Simulation summary

1. diamond cubic Si (space group Fd-3m), Ag on Si's site, charge 0, spin 1/2, about Cs symmetry, nucleus: Si with 4 Si at 2.35 to 2.36 Å, 6.71 Å from the atom with the most spin, mean of 2 alike: DD-PBE0 on HSE06 geometries (remark: not the lowest state that a search found; not HSE06's ground state; may be spin-contaminated; sensitive to the k-mesh; rough, as it's sensitive to the k-mesh; the isotropic part lacks core polarization) isotropic HFCC of ²⁹Si -18.3 MHz, ²⁹Si dipolar hyperfine coupling T (A∥ = a_iso + 2T) -3.82 MHz